Calculated properties

Q: What does DFT (LDA) give for W5VN6 (P-6m2)?
A: The density of states within about 0.4 eV of the Fermi energy is 0.487 states/eV per atom.

Q: What does GAM give for a substitutional Cd impurity (Cd_Au) in gold (I4/mmm) (1/36 substitution)?
A: The density of states within about 0.4 eV of the Fermi energy is 0.267 states/eV per atom.

Task: estimate the DFT-PBEsol result for a neutral Fe-site vacancy (V_Fe) in Co3Fe (I4/mmm) (32 atoms/cell).
Answer: density of states within about 0.4 eV of the Fermi energy 1.201 states/eV per atom, DOS spin polarization near E_F -45.69 %, total magnetic moment per cell 56.5 μB and maximum local spin moment 2.584 μB

Task: estimate the mBEEF result for a Hf-for-Zr substitution (Hf_Zr) in Ni2ZrSi2 (P4/nmm) (1/8 substitution).
Answer: density of states within about 0.4 eV of the Fermi energy 0.454 states/eV per atom

Q: What does WC give for BiSr3S4 (I4/mmm)?
A: The density of states within about 0.4 eV of the Fermi energy is 0.160 states/eV per atom.

Q: What does AM05 give for Ga2In3AlTe6 (Cm)?
A: The density of states within about 0.4 eV of the Fermi energy is 0.396 states/eV per atom.

Q: What does optB88-vdW give for a neutral S-site vacancy (V_S) (site 5 of 9) in W3Ta2S9Se (R3m) (45 atoms/cell)?
A: The density of states within about 0.4 eV of the Fermi energy is 0.255 states/eV per atom.

Q: What does optB86b-vdW give for Mo3W2Ta2P7 (P3m1) (remark: doubtful)?
A: The density of states within about 0.4 eV of the Fermi energy is 0.369 states/eV per atom.

Q: What does DFT-PBEsol give for a neutral In-on-Zn antisite in Zn2In3 (P63/mmc) (30-atom cell)?
A: The density of states within about 0.4 eV of the Fermi energy is 0.366 states/eV per atom.

Task: estimate the DFT-r2SCAN result for a neutral Sr-site vacancy (V_Sr) in Ga6CuSr (P4/mmm) (32 atoms/cell).
Answer: density of states within about 0.4 eV of the Fermi energy 0.235 states/eV per atom

Task: estimate the optB88-vdW result for a Pt-for-Pd substitution (Pt_Pd) (site 1 of 3) in Ga3Pd4Ca2Si (P-4m2) (25% Pt-doped).
Answer: density of states within about 0.4 eV of the Fermi energy 0.500 states/eV per atom

Task: estimate the DFT-r2SCAN result for In6Ag3Ni (P3m1).
Answer: density of states within about 0.4 eV of the Fermi energy 0.345 states/eV per atom

Q: What does DFT-r2SCAN give for PtPd7W2Mo2 (Pmm2)?
A: The density of states within about 0.4 eV of the Fermi energy is 0.583 states/eV per atom and the MoWPt4–MoWPd4 mixing energy (Pmmn endmembers as reference) is -6.811 meV/atom.

Task: estimate the DFT-HSE06 result for Ir3PuB2 (P6/mmm) (remark: doubtful: the cells may be in different spin or electronic states, so their differences needn't come from the stated change).
Answer: density of states within about 0.4 eV of the Fermi energy 0.257 states/eV per atom, DOS spin polarization near E_F 49.15 % and maximum local spin moment 4.978 μB

Task: estimate the r2SCAN+rVV10+SOC result for PtIrGe4 (I41/amd).
Answer: density of states within about 0.4 eV of the Fermi energy 0.252 states/eV per atom

Task: estimate the r2SCAN+SOC result for Cu6AgIr (P4/mmm).
Answer: density of states within about 0.4 eV of the Fermi energy 0.562 states/eV per atom

Task: estimate the DFT-PBEsol result for Mn8In (I4/mmm).
Answer: density of states within about 0.4 eV of the Fermi energy 1.281 states/eV per atom

Task: estimate the DFT-HSE06 result for a F-for-B substitution (F_B) in vanadium diboride (P-3m1) (1/36 substitution).
Answer: density of states within about 0.4 eV of the Fermi energy 0.300 states/eV per atom

Q: What does DFT-HSE06 give for a N-for-C substitution (N_C) (next to 3 Mn and 3 Ti) in Ti3MnC2As2 (P3m1) (1/8 substitution)?
A: The density of states within about 0.4 eV of the Fermi energy is 0.285 states/eV per atom, the DOS spin polarization near E_F is -24.40 %, the total magnetic moment per cell is 8.745 μB and the maximum local spin moment is 3.115 μB.

Q: What does DFT-HSE06 give for an Y-for-Hf substitution (Y_Hf) in Al5Cr2Hf (C2/m) (1/4 substitution)?
A: The density of states within about 0.4 eV of the Fermi energy is 0.262 states/eV per atom, the DOS spin polarization near E_F is -3.90 %, the total magnetic moment per cell is 28.74 μB and the maximum local spin moment is 3.655 μB.

Task: estimate the WC result for Zn4AgCa (F-43m).
Answer: density of states within about 0.4 eV of the Fermi energy 0.386 states/eV per atom

Q: What does DFT-PBEsol give for a neutral Nb-site vacancy (V_Nb) in NbTiO4 (Pmma) (24 atoms/cell)?
A: The density of states within about 0.4 eV of the Fermi energy is 0.183 states/eV per atom, the DOS spin polarization near E_F is -72.00 %, the total magnetic moment per cell is 1 μB and the maximum local spin moment is 0.322 μB.

Task: estimate the DFT-HSE06 result for a vanadium-for-Ta substitution in A15 SnTa3 (1/24 substitution).
Answer: density of states within about 0.4 eV of the Fermi energy 0.782 states/eV per atom

Task: estimate the SCAN result for Cu2Ag (Fd-3m).
Answer: density of states within about 0.4 eV of the Fermi energy 0.295 states/eV per atom

Q: What does DFT-PBEsol give for a neutral Nb-site vacancy (v_Nb) in VNbTa2N4 (Pmm2) (32 atoms/cell)?
A: The density of states within about 0.4 eV of the Fermi energy is 0.293 states/eV per atom, the DOS spin polarization near E_F is 1.33 %, the total magnetic moment per cell is 0.395 μB and the maximum local spin moment is 0.201 μB.

Task: estimate the OFR2 result for a neutral Zn-on-Au antisite (Zn_Au) in ZnAuNi2 (P4/mmm) (32 atoms/cell).
Answer: density of states within about 0.4 eV of the Fermi energy 0.948 states/eV per atom, DOS spin polarization near E_F -26.62 %, total magnetic moment per cell 3.565 μB and maximum local spin moment 0.252 μB

Q: What does r2SCAN+SOC give for Zr2Cr3Si (P63/mmc)?
A: The density of states within about 0.4 eV of the Fermi energy is 0.872 states/eV per atom.

Q: What does DFT-HSE06 give for a Cd-for-Cu substitution (Cd_Cu) in Al3Cu2NiScY2 (Amm2) (1/8 substitution)?
A: The density of states within about 0.4 eV of the Fermi energy is 0.533 states/eV per atom.

Task: estimate the DFT-HSE06 result for a W-for-Nb substitution (W_Nb) in CuNb2C MAX phase (1/16 substitution).
Answer: density of states within about 0.4 eV of the Fermi energy 0.486 states/eV per atom

Q: What does DFT-PBEsol give for a neutral Ti vacancy (14-fold site) in ScTi4Rh5 (P4/mmm) (40-atom cell)?
A: The density of states within about 0.4 eV of the Fermi energy is 0.950 states/eV per atom.

Q: What does DFT-r2SCAN give for a Ta-for-Co substitution (Ta_Co) in CsCl-type cobalt monosilicide (Pm-3m) (1/16 substitution)?
A: The density of states within about 0.4 eV of the Fermi energy is 0.275 states/eV per atom, the DOS spin polarization near E_F is -2.19 %, the total magnetic moment per cell is 11.88 μB and the maximum local spin moment is 0.972 μB.

Task: estimate the DFT-r2SCAN result for Cu substituting for Ti in rock-salt TiC (Fm-3m) (1 in 16).
Answer: density of states within about 0.4 eV of the Fermi energy 0.196 states/eV per atom